Computed values

Formula & System & Method & Density of states within about 0.4 eV of the Fermi level [states/eV per atom] \\
\hline
CrB-type tantalum monoboride & Cl$_{\mathrm{B}}$ defect, 7.14% Cl-doped & SCAN & 0.278 \\